First-principles data

A (1 1 0) slab of Ga2In3Te5 in I4/mmm (slab thickness = 6.1 Å) was studied in HSE12, where its calculated energy gap equals 0.00 eV. A sheet of Mn2SnS6 in C2/m (1 layer) was studied in PBEsol+DMFT, where its calculated energy gap equals 0.94 eV. Within DD-RSH-CAM, HfZrO4 in I4_1/a is found to have a calculated energy gap of 6.90 eV. Within HISS, Ni5In3Sn2 in Cmcm is found to have a calculated energy gap of 0.00 eV. A thin (11-20)-oriented layer of ScLaSe2 (film thickness ~12 Å, plane indexed on the ordered lattice, Lu replacing the outermost La atoms) was studied in MGGAC, where its calculated energy gap equals 0.00 eV. The (100) surface of MgPd8 in I4/mmm (4.1 Å film) was studied in DFT-HSE06, where its calculated energy gap equals 0.00 eV. Within r2SCANh, Y4Hf3O12 in P-1 is found to have a calculated energy gap of 6.04 eV. Pd3CuO in Pm-3m was studied in LDA (VWN), where its calculated energy gap equals 0.00 eV. Within DFT-HSE06, a (110) film of TiPt2Al (about 8 Å thick) is found to have a calculated energy gap of 0.00 eV. Ag2Ta3 in Fmmm was studied in r2SCAN+SOC, where its calculated energy gap equals 0.00 eV. Mg2HgSeSTe in Cm was studied in DFT-HSE06, where its calculated energy gap equals 1.06 eV. Within optB88-vdW, CuV3 in Cmmm is found to have a calculated energy gap of 0.00 eV. Within DFT-HSE06, the (100) surface of CaAg2GeSi in I4mm (8.5 Å film) is found to have a calculated energy gap of 0.00 eV. A (0 1 0) slab of Co3PdSiGe3 in Cm (slab thickness = 8.9 Å) was studied in DFT-HSE06, where its calculated energy gap equals 0.00 eV. Ga3AlAu4Zr4 in P-43m was studied in r2SCAN0, where its calculated energy gap equals 1.70 eV. An isolated sheet of CrInS3 in Cmc2_1 (1L nanosheet) was studied in PBEsol+DMFT, where its calculated energy gap equals 1.35 eV.